r2SCAN gives a vacancy of Si next to interstitial H in β-Si3N4 [P63/m] (net spin 0 μB at charge -1 and 1 μB at charge -2, in a metastable form at charge -2) (remark: one charge is never the lowest (negative U); one vibration describes it poorly; from an extrapolated curve; such values missed their lab check) a Huang–Rhys factor in charge state -1, starting from the geometry of charge state -2 of 18.

r²SCAN+rVV10//rev-vdW-DF2 predicts that CH3CHOH adsorbed on Ru(0001) precovered with 11.8 F per nm² (1.02 nm² cell) (remark: the same calculation in rev-vdW-DF2 missed its lab check on clean surfaces; includes a transfer of charge that depends on the cell, and is probably overstated) has a formation energy relative to CH4(g), H2O(g) and H2(g) of 0.76 eV.